Computed values

We ran HSE06 on a (110)-oriented RuPt2Ni2Al5 surface (P4mm) (8.5 Å thin film) (remark: doubtful: it includes the strain energy of another functional's geometry) and found that its surface energy per unit area is 1.6 J/m2.

We ran SCAN+rVV10 on neutral Sc_Al in Sc2IrAl (P4/mmm) (supercell size: 32 atoms, reference: pure elements) (remark: doubtful: it includes the strain energy of another functional's geometry) and found that its formation enthalpy is 1.6 eV.

When an ultrathin sheet of YTeBr (Pmmn) (1 ML) is calculated with rVV10, the VBM depth below vacuum is 5.6 eV.

We ran HSE06 on the (10-10) surface of HfCoAl (P-62m) (17.7 Å film) and found that its WF is 4.0 eV.

We ran LDA on ZrPdSb (Pnma) and found that its average DOS within approximately ±0.4 eV of the Fermi level is 0.520 states/eV per atom.

We ran SevenNet-0 (machine-learned potential) on MgBePb2P4 (I-4) and found that its heat of formation is 0.0 eV/atom.

When Ir substituting for Ta in alpha-Ta2C (P-3m1) (5.56% Ir) is calculated with N12, the average DOS within approximately ±0.4 eV of the Fermi level is 0.336 states/eV per atom.

When neutral V_Se (site 7 of 8) in TiSn2PtSe8 (P1) (supercell size: 24 atoms, reference: pure elements) is calculated with rVV10, the formation enthalpy is 1.6 eV.